First-principles data

With transition-state theory on optB88-vdW//r²SCAN+rVV10, we obtain for the reaction CH3O3S* + H2O → MeSO3H + OH* at a full inhibitor layer of methanesulfonic acid (bound by MeSO3H + OH* → CH3SO3* + H2O; 3.4 per nm²) on a-SiO$_2$ (4.1 OH/nm²) (surface cell area 1.45 nm², p = 10 Pa) (remark: r2SCAN+rVV10 missed its lab check on layers' densities and losses; one patch of a glass that a learned potential made; the loss may only thin the layer; the slab has a lower form) a log10 of the net rate per site in s⁻¹ at 150 °C, for this reaction in the absence of competing ones of -4.8, a log10 of the net rate per site in s⁻¹ at 250 °C, for this reaction in the absence of competing ones of -3.9, a log10 of the net rate per site in s⁻¹ at 350 °C, for this reaction in the absence of competing ones of -3.3 and a log10 of the net rate per site in s⁻¹ at 450 °C, for this reaction in the absence of competing ones of -2.9.

Calculations on the reaction MoO2Cl2 → MoOCl2* + O* at a full inhibitor layer of butylphosphonic acid (bound by BuPO3H2 → PC4H10O3* + ½ H2; 5.7 per nm²) on Ru (0001), bare (surface cell area 1.57 nm², p = 10 Pa) with transition-state theory on r²SCAN+rVV10 (remark: not checked against measurements; an inhibitor lifts off the surface, over an unknown barrier; from a constrained structure, not a true saddle; includes a rearrangement of the surface; other bonds change too; the adsorbed precursor is ionized, so this holds only at about one per cell; the inhibitors move aside, over an unknown barrier; the product can fall back, so it assumes a further step that takes 1 s; the reference layer relaxed to a lower form; the top may be a constrained point on the way into the layer; with estimated vibrations) yield a log10 of the net rate per site in s⁻¹ at 250 °C, for this reaction in the absence of competing ones of -17.5, a log10 of the net rate per site in s⁻¹ at 400 °C, for this reaction in the absence of competing ones of -13.6 and a log10 of the net rate per site in s⁻¹ at 550 °C, for this reaction in the absence of competing ones of -12.6.

Calculations on the reaction N-H* + Ru(cymene)(chd) → N-Ru(chd)(cymene·H)* (Ru(cymene)(chd) = (1,3-cyclohexadiene)(p-cymene)ruthenium) on amorphous Si3N4 with 4.3 NH2 and 4.3 NH per nm² (1.16 nm² cell, gas at 10 Pa) with transition-state theory on HSE06-D3(BJ)//r²SCAN+rVV10 (remark: r2SCAN+rVV10 missed its lab check on sticking probabilities; a lower path may exist; crowded by its periodic images; its edge-sharing tetrahedra may be unusually reactive; one patch of a glass that a learned potential made; the product can fall back, so it assumes a further step that takes 1 s; the saddle may be that of another motion; the slab has a lower form; with estimated vibrations) yield a log10 of the net rate per site in s⁻¹ at 150 °C, for this reaction in the absence of competing ones of -19.4, a log10 of the net rate per site in s⁻¹ at 250 °C, for this reaction in the absence of competing ones of -18.5, a log10 of the net rate per site in s⁻¹ at 350 °C, for this reaction in the absence of competing ones of -17.9 and a log10 of the net rate per site in s⁻¹ at 450 °C, for this reaction in the absence of competing ones of -17.5.